Calculated properties

We ran PBE+D3(BJ) on WMoSe2Te2 in No. 156 and found that its conduction-band effective mass is 0.46 m0. When SrCaNCl in No. 160 is calculated with PBE, the conduction-band effective mass is 0.60 m0. When hafnium tin chloride (HfSnCl8) in No. 3 (1:1 superlattice) is calculated with r2SCAN+D3(BJ), the conduction-band effective mass is 2.78 m0. We ran revPBE on B4AsPSb2 in No. 160 (2:2 superlattice) and found that its conduction-band effective mass is 0.33 m0. When ordered GeS0.25Se0.75 in No. 6 is calculated with rev-vdW-DF2, the conduction-band effective mass is 0.24 m0. When hexagonal Gd2O3 is calculated with RPBE+U, the conduction-band effective mass is 0.76 m0. When HfSiO4 in Cmmm is calculated with AM05, the conduction-band effective mass is 0.54 m0. We ran mBJ on half-Heusler ZrNiGe in No. 216 and found that its conduction-band effective mass is 0.65 m0. We ran PBEsol on HfZrSn2O8 in P21 (2 + 2 superlattice) and found that its conduction-band effective mass is 0.39 m0. We ran r2SCAN on HfTiSi2O8 in No. 65 (1:1 superlattice) and found that its conduction-band effective mass is 0.85 m0. We ran r2SCAN on indium iodide (InI) in No. 63 and found that its conduction-band effective mass is 0.25 m0. When As2SSeI2 in Pmn21 is calculated with optB88-vdW, the conduction-band effective mass is 0.22 m0. When ordered Ge0.5Si0.5O2 in No. 31 is calculated with PBEsol, the conduction-band effective mass is 0.39 m0. When ordered Sn0.5Ge0.5S in No. 36 is calculated with PBEsol, the conduction-band effective mass is 0.30 m0. We ran PBEsol on copper scandium gallium oxide (Cu2ScGaO4) in No. 187 (2:2 superlattice) and found that its conduction-band effective mass is 0.58 m0. When AlB2P2As in No. 119 is calculated with PBEsol (remark: doubtful), the conduction-band effective mass is 0.38 m0. When GeSSe in P3m1 is calculated with r2SCAN+D3(BJ), the conduction-band effective mass is 0.36 m0. When CsSnBrI2 perovskite in No. 123 is calculated with LAK, the conduction-band effective mass is 0.07 m0. When In2MgZnSi2N6 in No. 1 (1:1 superlattice) is calculated with PBEsol, the conduction-band effective mass is 0.25 m0. We ran r2SCAN on SnMgSi2N4 in Cm and found that its conduction-band effective mass is 0.57 m0. We ran PBEsol on Cs2PtC2 in P-3m1 and found that its conduction-band effective mass is 0.31 m0. When BaCaNCl in No. 160 is calculated with PBE+D3(BJ), the conduction-band effective mass is 0.74 m0. When HfSi2C3 in No. 186 is calculated with TPSS, the conduction-band effective mass is 0.77 m0. When silver tantalum niobium oxide (Ag2TaNbO6) in No. 148 (1:1 superlattice) is calculated with PBEsol, the conduction-band effective mass is 0.45 m0.